According to PBEsol, the (21-31) surface of hexagonal CaRh2Zn3 intermetallic in P6/mmm, hexagonal has an electron work function of 3.97 eV.
According to r2SCAN, the (021) surface of monoclinic HfW7 intermetallic in C2/m, monoclinic has a surface energy γ of 3.49 J m⁻².
According to r2SCAN, cubic Cu3Ga5As2S6 in I-43m, cubic (no spin) has an average volume per atom of 19.6 Å3/atom.
According to r2SCAN, monoclinic Na3Y4AgSe4S4 in C2/m, monoclinic has a K_0 of 49 GPa.
At the r2SCAN+rVV10 level, the (001) surface of monoclinic Li2P2Se6 in C2/m, monoclinic shows a surface energy γ of 0.14 J m⁻².
At the r2SCAN level, the (01-11) surface of rhombohedral LiBa2Ag16 intermetallic in R3m, rhombohedral shows a surface energy γ of 0.80 J m⁻².
According to r2SCAN, cubic barium protactinium oxide (Ba2Pa2O7) in Fd-3m, cubic has an E_form of -3.65 eV atom⁻¹.
According to r2SCAN, MgAl2GeP4 in Pmn21 has a shear modulus G of 42 GPa and an E of 107 GPa.
According to r2SCAN, hexagonal tantalum niobium boride (TaNbB4) in P6/mmm, hexagonal has an average surface energy of the equilibrium crystal shape of 1.73 J m⁻², an area fraction of the dominant facet family in the Wulff shape of 100 %, a Wulff shape flatness of 1.04, an elongation of the Wulff polyhedron of 1, a sphericity Ψ of the equilibrium particle shape of 0.88 and a ΔE_f (5 nm particle) of -0.588 eV atom⁻¹.
According to r2SCAN, tau-boride Co21Al2B6 has a D_calc of 8.04 g cm⁻³, a decomposition energy ΔE_d (compound minus competing phases) of 32 meV per atom, an atomisation energy per atom of 5.11 eV atom⁻¹ and an electronic DOS g(E_F) of 0.84 per eV per atom.
At the r2SCAN level, tetragonal Ca4SiTe2 in I-42d, tetragonal shows an average volume per atom of 29.2 Å3/atom.
At the HSE06 level, rhombohedral Li2Mg2GeTe in R-3m, rhombohedral shows a theoretical energy gap of 1.06 eV.
According to r2SCAN, the (101) surface of LiBaPd in Pnma has an electron work function of 2.11 eV.
At the r2SCAN level, triclinic gadolinium yttrium gallium oxide (GdY17Ga6O36) in P1, triclinic (remark: the magnetic order is undecided) shows a total magnetic moment per atom of 0.12 μ_B/atom.
At the DD-r2SCANH with spin-orbit coupling level, tetragonal BaAg2GeS4 in I-42m, tetragonal shows an E_g^dir − E_g (DD-r2SCANH) of 0.42 eV.
At the r2SCAN level, Sc6Ta3C6S2Cl in P-3m1 shows an E_form of -1.28 eV atom⁻¹.
At the r2SCAN+rVV10 level, the (001) surface of monoclinic BiIn2O3F3 in P2_1/c, monoclinic shows a surface energy γ of 0.84 J m⁻².
At the r2SCAN+rVV10 level, La3BiSe3 in R3c shows a D_calc of 7.19 g cm⁻³, a decomposition energy ΔE_d (compound minus competing phases) of 12 meV per atom and an atomisation energy per atom of 5.38 eV atom⁻¹.
At the r2SCAN level, the (10-11) surface of AlB2-type VB2 in P6/mmm, hexagonal (remark: on (10−11), O next to V, H to B and V) shows an energy barrier for dissociating gaseous H2O on the surface (r²SCAN) of 0.33 eV, a r2SCAN H2O* dissociation barrier of 0.92 eV, a r²SCAN transition state energy for dissociative chemisorption of H2O of 0.33 eV and an E_ads(dissociated H2O, adjacent fragments, r2SCAN) of -0.19 eV.
At the r2SCAN level, CdSnO2(OH)2 in C2/m shows a shear modulus G of 32 GPa and an E of 86 GPa.
At the PBEsol level, Hf10InGa3C6Sb in P3m1 shows a shear modulus G of 93 GPa and an E of 229 GPa.
According to r2SCAN, the (10-12) surface of MgIr2 in P63/mmc has a surface energy γ of 1.93 J m⁻².
At the PBEsol level, hexagonal thulium magnesium boride (TmMg7B16) in P6/mmm, hexagonal shows a D_calc of 3.64 g cm⁻³, a decomposition energy ΔE_d (compound minus competing phases) of 20 meV per atom and an electronic DOS g(E_F) of 0.23 per eV per atom.
According to r2SCAN, GdGe26Si26N in R3m has an average volume per atom of 21.1 Å3/atom.